DFT results

When an O atom (neighbours Ga at 1.83 Å (which has 3 O), In at 2.14 Å (5 O), In at 2.21 Å (6 O); 2.89 Å from the defect) at an O vacancy (charge +1; the missing O was bonded to 3 Ga; nearest metals Ga at 1.9 Å, Ga at 2.1 Å, Ga at 2.3 Å, Ga at 3.3 Å and In at 3.4 Å) in amorphous In-Ga oxide (In:Ga = 1:1) is calculated with r2SCAN (remark: a learned potential made the glass; the structure isn't a minimum in HSE06; it may ionize in a larger cell; this form is never the stable one in HSE06), the net s spin on the atom (in its PAW sphere) is 0.005 electrons and the net p spin on the atom (in its PAW sphere) is 0.040 electrons.
We ran RPBE ΔSCF on r2SCAN+rVV10 geometries on a C atom (bonded to 2 C and F, and to 2 Mo of the surface) of intact adsorbed hexafluorobutadiene on adsorbate-free Mo(110) (adsorbate coverage of 0.89 per nm²) (remark: not checked against measurements; at best metastable, as a reacted form is lower) and found that its core-level C 1s binding-energy shift (relative to C bonded to 2 C and F in gaseous C4F6, after adding the adsorbate-free surface's work function) is -3.55 eV.
We ran transition-state theory on rev-vdW-DF2//r2SCAN+rVV10 on the reaction [C2H2N3]* + Ru(EtCp)2 → EtCp* + [C2H2N3]Ru(EtCp)* (Ru(EtCp)2 = bis(ethylcyclopentadienyl)ruthenium) at a full inhibitor layer of 1,2,4-triazole (bound by triazole → C2H2N3* + ½ H2; 5.6 per nm²) on pristine (100) surface of TiN (at a gas pressure of 10 Pa, in a 1.78 nm² simulation cell) (remark: not checked against measurements; from a constrained structure, not a true saddle; the final products' energy is unknown; with estimated vibrations) and found that its log10 of the net rate per site in s⁻¹, ignoring competing reactions (150 °C) is -98.9, its log10 of the net rate per site in s⁻¹, ignoring competing reactions (250 °C) is -80.2 and its log10 of the net rate per site in s⁻¹, ignoring competing reactions (350 °C) is -67.5.
We ran LAK on r2SCAN geometries on a Ga atom (with a share of the trapped electrons; neighbours O at 1.86, 1.88 and 2.03 Å; nearest metal Zn at 2.42 Å; 1.43 Å from the defect) at an O vacancy (charge 0; the missing O was bonded to 1 Ga and 2 Zn; nearest metals Ga at 1.4 Å, Zn at 1.8 Å, Ga at 2.9 Å, Zn at 3.1 Å and Ga at 3.8 Å) in amorphous InGaZnO$_{4}$ with a low mass density of 5.53 g cm⁻³ (remark: such values missed their lab check; a learned potential made the glass) and found that its quadrupole coupling C_Q of ⁷¹Ga is -28.0 MHz and its field-gradient asymmetry η is 0.82.
When a lone Ru adatom at a step of Cu(100) whose edge runs along a close-packed row is calculated with r2SCAN+rVV10 (remark: this method missed its lab check on metal adatoms; one such structure, met by chance), the adsorption energy from the free atom, once it has entered or rearranged the surface is -4.820 eV.
We ran optB88-vdW//r2SCAN+rVV10 on (cyclopentadienyl)tris(dimethylamido)hafnium adsorbed on a full inhibitor layer of butanethiol (bound by BuSH → C4H9* + S* + ½ H2; 2.7 per nm²), less one molecule per cell, on bare W(110) (1.48 nm² cell) (remark: not checked against measurements) and found that its molecular adsorption energy (negative if bound) is -1.28 eV.
We ran HSE06 on r2SCAN geometries on an O atom (bonded to 1 In, 2 Ga and 1 Zn at 1.90 to 2.11 Å) in In-Ga-Zn oxide (amorphous, 3:1:2 metal atomic ratio) (defect-free quenched configuration #2) (remark: such values missed their lab check; a learned potential made the glass) and found that its quadrupole coupling C_Q of ¹⁷O is 3.31 MHz.
When an oxygen self-interstitial neighboring an oxygen self-interstitial in ordered Hf$_{0.5}$Zr$_{0.5}$O$_{2}$ (Pc) (polar orthorhombic phase, Hf and Zr in alternate (001) planes, charge -1, spin 1/2, about C1 symmetry, nucleus: O with 1 O at 2.01 Å, 2 Hf at 2.06 to 2.46 Å and 1 Zr at 2.10 Å, part of the defect and with the most spin) is calculated with HSE06 (remark: this charge is never the stable one), the isotropic ¹⁷O hyperfine coupling a is -62.6 MHz, the axial ¹⁷O hyperfine coupling b (A∥ = a + 2b) is -90.7 MHz, the quadrupole coupling eQVzz/h of ¹⁷O is -8.38 MHz, the field-gradient asymmetry η is 0.23, the net spin on the atom (in its Voronoi cell) is 0.554 electrons and the net s spin on the atom (in its PAW sphere) is 0.011 electrons.
We ran rev-vdW-DF2 on MoO2(NH2)Br adsorbed on Mo/N-terminated β-Mo2N(001) and found that its N-H bond length within the adsorbate is 1.02 Å and its longest Mo-O bond length within the adsorbate is 1.86 Å.
We ran HSE06 on a substitutional nitrogen impurity (N_O) in amorphous In-Ga-Zn-O of composition In:Ga:Zn = 2:3:1 (at an O site originally bonded to Ga at 1.86 Å, In at 2.05 Å, Ga at 2.23 Å, Fermi level at the conduction band minimum, against ½N2 and ½O2) (remark: a learned potential made the glass; not checked against measurements, and a related check on crystals missed; a single hole may be bound too weakly; one site in one model; may include the glass's own relaxation) and found that its formation energy (charge 0) is 4.50 eV.
When the reaction Ru(PhEt)(Et-chd·H)* + H2 → RuH(PhEt)(Et-chd·H)* + H* (with that H on an atom that held the fragment) on amorphous SiO2 with 4.1 OH per nm², carrying the product of O-H* + Ru(PhEt)(Et-chd) → O-Ru(PhEt)(Et-chd·H)* (1.45 nm² cell) is calculated with r2SCAN+rVV10 (remark: not checked against measurements; a product has no bond to the surface, and might desorb; one patch of a glass that a learned potential made; other bonds change too; the precursor's own reaction is doubtful; the slab has a lower form), the reaction energy (from the separated reactants to the adsorbed products) is -0.38 eV.
We ran r2SCAN with a full core hole on an O atom (neighbours Ga at 1.85 Å (which has 4 O), Zn at 1.90 Å (4 O), Zn at 1.97 Å (5 O)) in In-Ga-Zn oxide (amorphous, 1:2:1 metal atomic ratio) (defect-free quenched configuration #3, spectral broadening 1 eV, measured ZnO peak used as the energy calibration standard) (remark: such values missed their lab check; a learned potential made the glass) and found that its onset of the O K-edge absorption (where the cross-section reaches 0.25 Mb) is 532.06 eV, its centroid of the O K-edge absorption (over 528 to 548 eV) is 538.54 eV, its peak energy of the O K-edge absorption (1st of 2 peaks) is 534.5 eV and its peak energy of the O K-edge absorption (2nd of 2 peaks) is 540.0 eV.
We ran HSE06 on scandium and tantalum co-doped HfO$_{2}$, monoclinic P21/c polymorph, 6.25% and 6.25% of cation sites respectively (zero stress, one Hf$_{28}$Sc$_{2}$Ta$_{2}$O$_{64}$ special quasirandom structure (SQS)) (remark: not checked against measurements) and found that its mean optical permittivity is 4.31.
We ran ωB97X-D3(BJ) on gaseous CuCl(NH3)⁺ (doublet, cation of: amminechlorocopper) and found that its Cu-Cl distance is 2.046 Å, its Cu-N distance is 1.959 Å and its Cl-Cu-N angle is 161 degrees.
When randomly placed Rh vacancies in Rh$_{2}$Si (Pnma) (9% of Rh sites, equivalent to 6.2 per 100 total lattice sites) is calculated with PBEsol (remark: the perfect host distorts too), the root-mean-square displacement of the atoms from their lattice sites is 0.14 Å and the largest principal strain against the perfect crystal at equal volume (in any cell, uncertain by up to 2 points) is 1.8 %.
When CH2N adsorbed on Si-terminated HfSi(210) (axes b < c < a) is calculated with RPBE//rev-vdW-DF2 (remark: the same calculation in rev-vdW-DF2 missed its lab check), the formation energy (against CH4(g), NH3(g) and H2(g)) is 1.40 eV.
When Rh(211) with adsorbed NH$_{3}$ is calculated with detailed balance with unit sticking on optB88-vdW//rev-vdW-DF2 (remark: the same calculation in rev-vdW-DF2 missed its lab check on binding energies), the log10 of the desorption rate constant in s⁻¹ (200 °C) is 3.0, the log10 of the desorption rate constant in s⁻¹ (300 °C) is 5.0 and the log10 of the desorption rate constant in s⁻¹ (400 °C) is 6.4.
When gallium-site aluminum in GaP (defect charge q = 0, n$_{def}$ = 1 × 10^20 cm^-3, T = 300 K, RTA solution) is calculated with PBEsol (partly with r2SCAN force constants) + T-matrix and Boltzmann transport (remark: the same calculation in r2SCAN missed its lab check), the phonon frequency (below which 50% of the heat is carried) is 1.8 THz and the phonon mean free path (below which 50% of the heat is carried) is 660 nm.
When the etch step (*Si)(*SiF)2SiF + MeOH(g) → (*Si)(*SiF)2Si(OCH3) + HF(g) (MeOH replacing F) on Si(110), with one F on each top Si atom (1.25 nm² cell) is calculated with rev-vdW-DF2//r2SCAN+rVV10 (remark: not checked against measurements), the adsorption energy before reaction (negative if bound) is -0.51 eV, the reaction energy (from the separated reactants to the separated products) is 0.06 eV, the reaction energy (from the separated reactants to the adsorbed products, before desorption) is 0.13 eV and the desorption energy of the gaseous product is -0.06 eV.
We ran PBEsol on rescaled r2SCAN geometries on a free-standing 1.13 nm thick (110) film of MoSi$_{2}$ (I4/mmm) (5-atomic-layer slab, ordered H adsorption on the top side at a coverage of 5.6 × 10¹⁴ atoms/cm², conduction along [1$\bar{1}$0] at 300 K) (remark: not checked against measurements) and found that its ballistic conductance per width (Fermi level shifted by -0.2 eV) is 6.23 G₀/nm, its ballistic conductance per width (Fermi level shifted by -0.1 eV) is 5.05 G₀/nm, its ballistic conductance per width (Fermi level shifted by +0.1 eV) is 6.21 G₀/nm and its ballistic conductance per width (Fermi level shifted by +0.2 eV) is 6.87 G₀/nm.
We ran LC-ωPBE-D3(BJ)/SMD//B3LYP-D4 on neutral Si–N hydrolysis of Si(NH$_{2}$)$_{3}$-NHSiF$_{3}$ (Si3N4 cluster model) in water (neat H₂O, associative path, 3 added explicit H₂O) (remark: this method missed its lab check) and found that its Gibbs energy of the reactant complex relative to the separated reactants (25 °C) is 14.7 kJ/mol, its Gibbs energy of the first transition state relative to the separated reactants (Si-O forms, 25 °C) is 79.9 kJ/mol, its Gibbs energy of the first intermediate relative to the separated reactants (adduct, 25 °C) is 71.9 kJ/mol, its Gibbs energy of the second intermediate relative to the separated reactants (adduct, 25 °C) is 3.1 kJ/mol, its Gibbs energy of the third transition state relative to the separated reactants (Si-N breaks, 25 °C) is 76.4 kJ/mol and its Gibbs energy of the product complex relative to the separated reactants (25 °C) is -48.0 kJ/mol.
We ran PBE0-D3(BJ) on gaseous GaMe2(OCH2CF3) and found that its Ga-C distance (centre to ligand) is 1.948 Å, its Ga-O distance (centre to ligand) is 1.812 Å, its intrinsic atomic orbital charge on the central Ga is 1.04 e and its Bader charge on the central Ga is 1.47 e.
We ran r2SCAN+rVV10 on an m-ZrO$_{2}$ (100) slab in vacuum (P21/c, 6 cation layers) (NH$_{3}$ adsorbed on both faces, 1 per 28 Å² on each) (remark: not checked against measurements) and found that its mean bond length in cation layer 1 (counted from the surface, mean of both faces) is 2.117 Å, its mean bond length in cation layer 2 (counted from the surface, mean of both faces) is 2.141 Å and its mean bond length in cation layer 3 (counted from the surface, mean of both faces) is 2.143 Å.
We ran ωB97M-V/SMD//B3LYP-D4 with no outer waters on the dication [Ru(C$_{5}$HF$_{6}$O$_{2}$)(H$_{2}$O)$_{4}$]²⁺ in water (octahedral, doublet, ligand bound by 2 carbonyl O; ligand, in any protonation state: hexafluoroacetylacetonate) and found that its Wiberg bond order from Ru to the ligand's carbonyl O is 0.46, its lowest Wiberg bond order from Ru to water is 0.33 and its highest Wiberg bond order from Ru to water is 0.41.